Compound, Space group, System, Theory, Result
Be₃NbN₃, P3̄m1, -, HSE06, theoretical direct band gap 0.35 eV
Hf(HPO₃)₂, P3̄m1, -, HSE06, theoretical direct band gap 6.71 eV
Cd₂As₃I, C2/c, -, HSE06, theoretical direct band gap 1.85 eV
RbTl₄Cl₅, P2₁, nonmagnetic calculation, r2SCAN+rVV10, theoretical direct band gap 2.36 eV
BaZnSi₂O₆, I4/m, -, PBE, theoretical direct band gap 3.95 eV
K₂Mn₃S₄, P2/c, -, r2SCAN, theoretical direct band gap 2.25 eV
Mn3Sb2O6, P1, -, r2SCAN+U, theoretical direct band gap 2.23 eV
LiCuThSe₃, Cmcm, -, HSE06, theoretical direct band gap 2.19 eV; calculated density 6.20 g/cm³; energy above the convex hull of competing phases 32 meV per atom